crystal	system	theory	remark	electronic energy of the triplet state with respect to the singlet state [eV]
gaseous TiF3⁻	singlet, anion of: titanium trifluoride	PBE0-D3(BJ)//ωB97X-D3(BJ)	-	-0.01
gaseous IrOCl2⁺	singlet, cation of: dichlorooxoiridium	B2GP-PLYP-D3(BJ)//ωB97X-D3(BJ)	-	0.42
gaseous Rh(PF3)⁻	singlet, anion of: (trifluorophosphine)rhodium	r2SCAN-D4//ωB97X-D3(BJ)	-	0.57
gaseous AsI2⁻	singlet, anion of: arsenic diiodide	B2GP-PLYP-D3(BJ)//ωB97X-D3(BJ)	a ground state's spin is unsure	0.05
gaseous Zr(NH2)(NMe2)	name: amido(dimethylamido)zirconium	B2GP-PLYP-D3(BJ)//ωB97X-D3(BJ)	a ground state's spin is unsure	0.03
gaseous ZrOBr⁻	singlet, anion of: bromooxozirconium	B2GP-PLYP-D3(BJ)//ωB97X-D3(BJ)	-	0.20
gaseous TiF(OH)2⁻	singlet, anion of: fluorodihydroxotitanium	PBE0-D3(BJ)//ωB97X-D3(BJ)	-	0.03
gaseous Ta(O)Me	name: methyloxotantalum	B2GP-PLYP-D3(BJ)//ωB97X-D3(BJ)	-	0.10
gaseous Rh(EtCp)(C2H4)	name: (ethylcyclopentadienyl)(ethylene)rhodium	B2GP-PLYP-D3(BJ)//ωB97X-D3(BJ)	-	0.62
gaseous Ta(NH2)3	name: triamidotantalum	ωB97M-V//ωB97X-D3(BJ)	-	0.26
gaseous Nb(NMe2)4⁻	singlet, anion of: tetrakis(dimethylamido)niobium	ωB97M-V//ωB97X-D3(BJ)	a ground state's spin is unsure; the ion is at best metastable	0.05
gaseous HfCpF	name: (cyclopentadienyl)fluorohafnium	B2GP-PLYP-D3(BJ)//ωB97X-D3(BJ)	-	0.13